CoMoPoO6 (P21212); r2SCAN+U+rVV10; hole mass (along b): 2.8 m_e; hole mass (along a): 3.2 m_e; hole mass (along c): 17 m_e
Mg3ReH7 (P63/mmc); r²SCAN; hole mass (in the ab plane): 3.0 m_e; hole mass (along c): 4.4 m_e
CsNaNbCl6 (P-31c); r2SCAN+rVV10; hole mass (in the ab plane): 6.9 m_e; hole mass (along c): 28 m_e
Mg(ClO3)2·6H2O (P21/c); r2SCAN+rVV10; hole mass (along c): 4.3 m_e; hole mass (along b): 17 m_e
Cs5RbH6 (C2/m); r2SCAN+rVV10; hole mass (at 3° from a): 0.81 m_e; hole mass (across that direction): 0.83 m_e
GaCrV2O6 (R3); r2SCAN+U; hole mass (in the ab plane): 6.5 m_e; hole mass (along c): 6.5 m_e
Hg4BeSe5 (I-4); r2SCAN+rVV10; hole mass (in the ab plane): 0.66 m_e; hole mass (along c): 0.74 m_e
K3PaF8 (I4/mmm); r²SCAN; hole mass (in the ab plane): 10 m_e; hole mass (along c): 40 m_e
K2Zr(AsO4)2 (P-3); r²SCAN; hole mass (in the ab plane): 13 m_e; hole mass (along c): 9.6 m_e
Ca2UN3 (Immm); r²SCAN; hole mass (along b): 9.2 m_e; hole mass (along c): 15 m_e; hole mass (along a): 27 m_e
Zn(HSO4)2 (P21/c); r²SCAN; hole mass (along b): 2.6 m_e; hole mass (at 15° from a): 2.6 m_e; hole mass (at 15° from the normal to the ab plane): 6.2 m_e
C18H18N4O4 (P-1); r2SCAN+rVV10; hole mass (at 7° from c): 15 m_e; hole mass (at 7° from the normal to the bc plane): 49 m_e
Na3CaB5O10 (P-1); r²SCAN; hole mass (at 5° from [11−1]): 10 m_e; hole mass (at 11° from [101]): 11 m_e; hole mass (at 20° from [1−10]): 40 m_e
Fr4HfS4 (I-42m); r2SCAN+rVV10; hole mass (in the ab plane): 3.1 m_e; hole mass (along c): 1.8 m_e
HgNiPuO6 (C2/c); r2SCAN+U; hole mass (at 5° from [101]): 3.4 m_e; hole mass (along b): 4.1 m_e; hole mass (at 23° from a): 8.2 m_e
C12H10CdCl2N2O6 (P21/c); r2SCAN+rVV10; hole mass (along c): 1.0 m_e; hole mass (along b): 2.8 m_e
Co2P5O16 (P2/c); r2SCAN+U; hole mass (along a): 2.8 m_e; hole mass (along b): 2.8 m_e
CdGaSbSe (R3m); r2SCAN+rVV10; hole mass (in the ab plane): 0.24 m_e; hole mass (along c): 1.7 m_e
Li2VO2(PO4) (Pna21); r²SCAN; hole mass (along c): 5.2 m_e; hole mass (along b): 9.5 m_e; hole mass (along a): 16 m_e
Mn2SnF8 (C2/m); r2SCAN+U; hole mass (at 17° from a): 3.8 m_e; hole mass (along b): 8.8 m_e; hole mass (at 17° from the normal to the ab plane): 26 m_e
FrYSe4 (P4/nbm); r2SCAN+rVV10; hole mass (in the ab plane): 0.31 m_e
Rb2TaCl4F2 (C2/m); r2SCAN+rVV10; hole mass (along b): 41 m_e
KAlCr2O8 (P-3m1); r²SCAN; hole mass (in the ab plane): 1.5 m_e
MnV2S4 (C2/m); r²SCAN; hole mass (at 12° from the normal to the ab plane): 0.62 m_e; hole mass (along b): 1.4 m_e; hole mass (at 12° from a): 1.6 m_e
CsInGeCl6 (P312); r2SCAN+rVV10; hole mass (in the ab plane): 32 m_e; hole mass (along c): 29 m_e
Ba3MgRe2N6 (P-3m1); r²SCAN; hole mass (in the ab plane): 0.99 m_e
CeNi(PO4)2 (P-3m1); r2SCAN+U; hole mass (in the ab plane): 2.1 m_e; hole mass (along c): 4.9 m_e
Sr2SmPaO6 (P21/c); r²SCAN; hole mass (along b): 1.4 m_e; hole mass (at 5° from a): 1.7 m_e; hole mass (at 5° from the normal to the ab plane): 4.4 m_e
BaGaON (Pca21); r²SCAN; hole mass (along a): 0.36 m_e; hole mass (along c): 2.4 m_e; hole mass (along b): 4.8 m_e
Na3Sr2YbSb2As (Amm2); r2SCAN+rVV10; hole mass (along a): 25 m_e
Tl3CaNi2F9 (P-3m1); r2SCAN+U; hole mass (in the ab plane): 2.8 m_e; hole mass (along c): 4.4 m_e
Li2CeS3 (C2/c); r²SCAN; hole mass (at 9° from [101]): 0.66 m_e; hole mass (along b): 0.79 m_e; hole mass (at 11° from [10−1]): 6.2 m_e